Computed values

HCHO(a) → HCO(a) + H(a) on RuAl(110)-Al/Ru was studied in harmonic transition-state theory on optB88-vdW//rev-vdW-DF2 (remark: the same calculation in rev-vdW-DF2 missed its lab check on barriers), where its log10 kb (s⁻¹ per site, unit coverages) at 300 °C equals 7.6 and its log10 of the reaction probability per gas-surface collision at 300 °C equals 0.0.
C substituting for O in HfO2 in Pca2_1 (on the O site with 4 Hf neighbours at a mean 2.18 Å, net spin 0 μB at charge +2 and 1 μB at charge +1, in a metastable form at charge +1) was studied in HSE06 (remark: it has rearranged away from the named sites; such values missed their lab check), where its free-to-bound emission linewidth at 0 K (hole capture in charge state +1) equals 0.50 eV.
Within LAK ΔSCF on r2SCAN geometries, an In atom (neighbours O at 2.07, 2.11, 2.20, 2.23 and 2.36 Å; H at 1.79 Å; nearest metal Ga at 2.92 Å; 1.79 Å from the defect) at interstitial H (charge -1; as H on metal; nearest metals In at 1.8 Å, Ga at 2.0 Å, Zn at 2.0 Å, Ga at 2.8 Å and Ga at 3.1 Å) in amorphous InGaZnO_x (In/Ga/Zn molar ratio 3/2/1) (remark: not checked against measurements; a learned potential made the glass; usually not the lowest form at this charge; without the cell's charged background, about 0.2 eV higher per unit of positive charge) is found to have an EB(In 3d) − ⟨EB(In 3d, defect-free film)⟩ of 0.03 eV.
Within HSE06 on r2SCAN geometries, an O atom (bonded to 1 Ga and 3 Zn; to 1 Ga and 2 Zn without the defect; 3.02 Å from the defect) at interstitial H (charge -1; as a hydroxyl; nearest metals Zn at 2.3 Å, Zn at 2.4 Å, Zn at 2.6 Å, Ga at 2.8 Å and Ga at 3.5 Å) in amorphous InGaZnO_x (In/Ga/Zn molar ratio 1/2/1) (remark: such values missed their lab check; a learned potential made the glass; metals trap two of the electrons, and in HSE06 such forms are almost never as stable as charge +1; includes a lasting rearrangement of the glass) is found to have a ¹⁷O quadrupole coupling C_Q (eQV_zz/h) of 2.90 MHz.
Within HSE06 ΔSCF on r2SCAN+rVV10 geometries, a surface In atom (bonded to 4 O, and to Cl of the adsorbate; 0.8 Å below the adsorbate-free surface's top heavy atom) beside reacted TiCl4 (split into Cl3Ti (on In and O) and Cl (on In)) on clean bixbyite In2O3(111) surface (coverage 0.56 per nm²) (remark: its lab check passed, but had no case like this; its calibration, in a metal, may not carry over; other products may be lower) is found to have an In 3d5/2 BE (vs. E_vac of the adsorbate-free surface, one-point calibration to experiment) of 449.62 eV.
Within B3LYP-D4/C-PCM, the aqueous oxidation of the Ge-Ge bond of GeH3-GeH3 (a cluster model of germanium) by H2O2 with HF (3 further explicit waters, etchant at 1 mol/L, its parts already together, one-step oxidation) (remark: this method missed its lab check; B3LYP-D4 and ωB97M-V disagree, so the saddle may be misplaced; ωB97M-V's barriers for Ge and SiGe are far above those from measured etch rates) is found to have a Gibbs free energy rise ΔG (25 °C, between the two barrier-defining points of ωB97M-V) of 136.1 kJ mol⁻¹.
Within optB86b-vdW, a bilayer of GaSe-type In2SSe (S-In-In-Se from the bottom) on GaSe-type In2SSe (Se-In-In-S from the bottom) in AbbA BccB stacking (sites lettered from the bottom, anions in capitals) (remark: not checked against measurements) is found to have an out-of-plane potential difference (top minus bottom, in vacuum) of 27.4 mV, an interlayer shear mode (SM) frequency for rigid layers of 15.3 cm⁻¹, a rigid-layer compressional mode frequency of 25.1 cm⁻¹ and a difference in mean electrostatic potential at the atomic sites (upper layer minus lower) of 26.7 mV.
Within optB88-vdW//rev-vdW-DF2, the reaction RhCp(CO)2* → RhCp(CO)* + CO* on Rh(211) precovered with 7.3 CO per nm² (1.78 nm² cell) (remark: the same calculation in rev-vdW-DF2 missed its lab check on clean surfaces' barriers) is found to have a forward barrier Ea,fwd, referenced to the adsorbed reactant of 0.14 eV, a transition-state energy referenced to the vapour-phase reactant of -3.27 eV and a difference in gas-referenced transition-state energy between the covered and clean surfaces (covered − clean) of 1.21 eV.
C substituting for O adjacent to C substituting for O in alpha-Al2O3 in R-3c (charge -1, spin 1/2, about C1 symmetry) was studied in r2SCAN on HSE06 geometries, where its spin population summed over all Al atoms equals 0.17 electrons, its spin population summed over all C atoms equals 0.70 electrons and its spin population summed over all O atoms equals 0.13 electrons.
Within r2SCAN, the 102 O atoms in amorphous In-Ga-Zn oxide (In:Ga:Zn = 1:4:1) (defect-free, quenched sample 3) (remark: not checked against measurements; a learned potential made the glass) is found to have a std dev of initial-state ΔBE(O 1s) over atomic sites of 0.29 eV, a minimum initial-state O 1s binding energy shift relative to the mean of -0.62 eV and a highest O 1s binding energy shift from the atoms' average in the initial-state approximation of 0.74 eV.
An O atom (bonded to 2 In and 2 Zn; 3.27 Å from the defect) at an O vacancy holding two H (charge +2; as one H on metal and a hydroxyl; the missing O was bonded to 1 Ga and 3 Zn; nearest metals Zn at 1.9 Å, Zn at 2.0 Å, Zn at 2.3 Å, Ga at 3.1 Å and Zn at 3.4 Å) in amorphous InGaZnO_x (In/Ga/Zn molar ratio 2/1/3) was studied in r2SCAN (remark: such values missed their lab check; a learned potential made the glass), where its ¹⁷O quadrupole coupling C_Q (eQV_zz/h) equals 1.54 MHz and its quadrupolar asymmetry equals 0.46.
Within RPBE on r2SCAN geometries, Ca diffusion by exchange with a vacancy in B2Zr in P6/mmm (on Zr's site, paired with a vacancy of Zr, rich limits set by the pure elements or spontaneous vacancies, ignoring other compounds) (remark: the same calculation in r2SCAN missed its lab check; may not be converged with the cell's size; diffusion in real samples may be far faster) is found to have an activation energy of diffusion with equilibrium vacancies, Zr-rich of 10.84 eV and an activation energy of diffusion with equilibrium vacancies, B-rich of 7.85 eV.
wz-AlN:Li,Hf with 2.08% Li and 4.17% Hf as percentages of all cation sites (stress-free, one quasi-random Al45Hf2LiN48 cell, uniform polarization reversal through the layered hexagonal structure) was studied in HSE06 on r2SCAN+rVV10 geometries, where its theoretical energy band gap (at the transition state) equals 4.36 eV.
O atoms randomly occupying interstitial sites in AlMo3 in Pm-3n (3.1 per 100 lattice sites) was studied in LDA on PBEsol geometries, where its DOS at EF equals 0.47 states/(eV atom).
A recoiling Ga atom in InGaAs2 (CuAu-ordered zinc blende structure, bonded to 4 As, 144-atom cell at 0 K, kicked about 3° off [001], 55° from pointing at a bonded neighbour, on a line that passes 1.9 Å from the As atom 4.6 Å ahead) was studied in r2SCAN molecular dynamics (remark: not checked against measurements), where its threshold displacement energy for any permanent damage equals 13.7 eV and its Ed (Frenkel defect, not necessarily of the primary knock-on atom) equals 13.7 eV.
Within r2SCAN, a Zn atom (bonded to 4 O; 2.50 Å from the defect) at an O vacancy holding two H (charge +2; as one H on metal and a hydroxyl; the missing O was bonded to 4 Zn; nearest metals Zn at 1.9 Å, Zn at 1.9 Å, Zn at 2.3 Å, Zn at 2.9 Å and Zn at 3.1 Å) in a-GaZnO (Ga:Zn = 1:5) (remark: not checked against measurements; a learned potential made the glass; without the cell's charged background, about 0.2 eV higher per unit of positive charge; with the core hole its sign may differ) is found to have a ΔEB(Zn 1s, initial state) with respect to the pristine-film Zn average of 0.71 eV and a change in the atom's initial-state Zn 1s binding energy on introducing the defect of 0.67 eV.
Within HSE06-D3(BJ)//r2SCAN+rVV10 with a ωB97M-V cluster correction, the reaction SiH4(g) + Cl* → SiH3* + HCl(g) (exchange with a surface group; the two bonds swap partners) at a surface Si atom on chlorine-terminated Si(111) surface (1.15 nm² cell) (remark: not checked against measurements) is found to have an energy change on reactant adsorption (adsorbed minus separated) of -0.17 eV, an E(separated products) − E(separated reactants) of 0.64 eV, a ΔE (separated reactants → adsorbed products, before desorption) of 0.47 eV and a desorption energy of the gas-phase product of 0.17 eV.
Within transition-state theory on RPBE with PBEsol's prefactor, one adsorbed manganese atom at a step with a triangular microfacet (B type) on the (111) surface of palladium (remark: the same calculation in r2SCAN+rVV10 missed its lab check on barriers; the slab's magnetism may be an artefact) is found to have a k_hop,down per path (T = 25 °C) of 400 s⁻¹, a k_hop,down per path (T = 100 °C) of 38000 s⁻¹, a k_hop,down per path (T = 250 °C) of 6.6e+06 s⁻¹ and a k_hop,down per path (T = 400 °C) of 1.2e+08 s⁻¹.
the gas-phase addition MoOCl3 + SiH2Cl2 → Mo(SiH2ClO)Cl4 was studied in r2SCAN-D4//ωB97X-D3(BJ) (remark: not checked against measurements), where its activation enthalpy ΔH‡ at 298 K for the doublet pathway from isolated reactants equals 45.7 kJ mol⁻¹.
Within ωB97X-D3(BJ), the gas-phase ligand exchange WO2Cl2 + BBr3 → WO2BrCl + BBr2Cl is found to have a TS entropy at 298 K and 1 bar relative to separated reactants (singlet pathway, step 2 of 2) of -175.4 J/(mol K) and a ΔZPVE (TS minus isolated reactants, singlet PES, step 2 of 2) of 1.0 kJ mol⁻¹.
Zn substituting for Ga in alpha-Ga2O3 (charge +1, 2 unpaired electrons) was studied in PBEsol, where its shortest Zn–O distance around Zn (×3) equals 1.98 Å and its distance from Zn to each of its 4th through 6th closest O neighbors equals 2.10 Å.
gaseous MoH(CO)4 (name: tetracarbonylhydridomolybdenum) was studied in binary-encounter-Bethe (BEB) theory on G0W0 levels//ωB97X-D3(BJ) (remark: not checked against measurements), where its total electron-impact ionization cross section Q_ion(50 eV) equals 17.1 Å², its total electron-impact ionization cross section Q_ion(70 eV) equals 18.6 Å², its total electron-impact ionization cross section Q_ion(100 eV) equals 18.6 Å², its total electron-impact ionization cross section Q_ion(200 eV) equals 15.4 Å², its total electron-impact ionization cross section Q_ion(500 eV) equals 9.42 Å² and its total electron-impact ionization cross section Q_ion(1000 eV) equals 5.81 Å².
Within optB88-vdW//rev-vdW-DF2, H2* → 2 H* on Cp-precovered Ir(211) (2.2 Cp/nm²) (1.82 nm² cell) (remark: the same calculation in rev-vdW-DF2 missed its lab check on clean surfaces' barriers; it may split as it lands; the saddle is mainly another motion than the bond's breaking) is found to have a forward barrier Ea,fwd, referenced to the adsorbed reactant of 0.11 eV.
Within r2SCAN+rVV10, the reaction (O)2Al(OiPr)* + H2O → (O)2Al(OH)* + iPrOH (co-reactant's ligand exchange; following O-H* + AlMe2(OiPr) → O-AlMe(OiPr)* + CH4 and then O-H* + O-AlMe(OiPr)* → (O)2Al(OiPr)* + CH4; the grafted Al is bonded to two O, one OH and one Si of the surface) on OH-terminated amorphous SiO2 (4.1 OH nm⁻²) (1.45 nm² cell) (remark: one patch of a glass that a learned potential made) is found to have a new Al-O bond length in the product of 1.67 Å.
Within ωB97M-V//ωB97X-D3(BJ), gas-phase ligand exchange between RuH(O)F3 and SiH4 to form RuH2(O)F2 and SiH3F (remark: not checked against measurements; a species has a lower, rearranged form) is found to have an enthalpy of activation at 298 K (singlet pathway, from separated reactants) of 49.5 kJ mol⁻¹.
Within r2SCAN with a full core hole, an O atom (neighbours Ga at 1.83 Å (which has 4 O), Ga at 1.93 Å (4 O), Ga at 1.94 Å (5 O)) in a-InGaO (In:Ga = 1:2) (defect-free, quenched sample 6, 1 eV broadening, energy scale calibrated to ZnO's measured peak) (remark: such values missed their lab check; a learned potential made the glass) is found to have an oxygen K-edge XAS onset (0.25 Mb cross-section threshold) of 532.99 eV, an O K-edge XAS intensity-weighted average energy (IWAE, 528–548 eV) of 538.56 eV, an energy position of peak 1 of 3 in the O K-edge X-ray absorption near-edge structure of 534.6 eV, an O K-edge photoabsorption peak location (no. 2 of 3) of 538.1 eV and an energy position of peak 3 of 3 in the O K-edge absorption spectrum of 546.1 eV.
Within r2SCAN+rVV10, a shorted capacitor of polar (Pca21) Hf0.5Zr0.5O2 (001) between CoAl(110) electrodes (8 cation planes thick, ordered alloy, CsCl-type CoAl strained to fit the film, abrupt single-domain model, polarization counted from cubic fluorite) (remark: not checked against measurements; the electrode is strained by up to 6.9%; sensitive to spin) is found to have an out-of-plane electric field in the film (negative when opposite to the polarization) of 6.7 MV/cm.
An interstitial I atom in Al2Pt in Fm-3m (most stable site, I takes a site of Pt and pushes that atom out, I next to 8 Al and 1 Pt, host Pt displaced off the lattice sites) was studied in r2SCAN, where its I vibrational energy ħω (lowest of three modes, frozen host lattice) equals 12 meV, its ħω_2 of I in the frozen host (ω1 ≤ ω2 ≤ ω3) equals 12 meV and its highest I vibrational frequency ħω in the rigid-lattice approximation equals 14 meV.
Within LAK on r2SCAN geometries, an O atom (bonded to 4 In; 2.70 Å from the defect) at an O vacancy holding one H (charge -1; as H on metal; the missing O was bonded to 4 In; nearest metals In at 1.7 Å, In at 2.3 Å, In at 2.4 Å, In at 2.7 Å and In at 3.2 Å) in a-InGaO (In:Ga = 3:1) (remark: such values missed their lab check; a learned potential made the glass; it may ionize in a larger cell; metals trap two of the electrons, and in HSE06 such forms are almost never as stable as charge +1) is found to have a ¹⁷O quadrupole coupling C_Q (eQV_zz/h) of 2.77 MHz.
Within r2SCAN, an In atom (bonded to 6 O; to 5 O without the defect; 3.65 Å from the defect) at interstitial H (charge +1; as a hydroxyl; nearest metals Ga at 2.3 Å, Ga at 2.5 Å, In at 2.7 Å, In at 2.8 Å and Ga at 3.3 Å) in a-InGaO (In:Ga = 1:1) (remark: not checked against measurements; a learned potential made the glass; includes a lasting rearrangement of the glass; without the cell's charged background, about 0.2 eV higher per unit of positive charge; with the core hole its sign may differ) is found to have a ΔEB(In 1s, initial state) with respect to the pristine-film In average of 0.23 eV and a change in the atom's initial-state In 1s binding energy on introducing the defect of 0.27 eV.
Within PBE0-D3(BJ) on r2SCAN+rVV10 geometries, one H2 molecule in amorphous ZrSiO4 (at one cell's lowest site, centred 2.55 Å from the nearest atom of the undisturbed glass, closest contact H to O 2.43 Å) (remark: not checked against measurements; a learned potential made the glass) is found to have a dissolution energy (referenced to the free gas, negative if favorable) of -0.11 eV.
Within r2SCAN, the substitutional Mn-Ti pair (both on Cu sites) in Cu in Fm-3m (108-site supercell, 3.56 Å apart, on lattice sites 3.57 Å apart, sharing 4 host neighbours) is found to have a local magnetic moment on Mn of 3.93 Bohr magnetons and a local magnetic moment on Ti of 0.06 Bohr magnetons.